DFT results

At the PBEsol on r2SCAN geometries level, the recoil ejection of Si(OH) from the surface of 4H-SiC(0001), with one OH on each top Si atom (kick along the outward normal to the group Si(OH) as a whole, which has 3 Si-C bonds to the surface and whose Si lies 2.06 Å below the highest atom, 0.98 nm² cell at 0 K) (remark: not checked against measurements) shows an unrelaxed binding energy of Si(OH) (cost of removal as a neutral unit, all atoms fixed) of 10.45 eV.
At the r2SCAN-D4//ωB97X-D3(BJ) level, the gas-phase oxidative addition Ir(Me-amd)(CO)2 + Si2H6 → Ir(Me-amd)(SiH3)2(CO)2 (Me-amd: N,N'-dimethylacetamidinate) (remark: the same calculation in ωB97M-V missed its lab check on transition metals' reaction enthalpies) shows an enthalpy change from reactants to products at 298 K of -92.5 kJ/mol.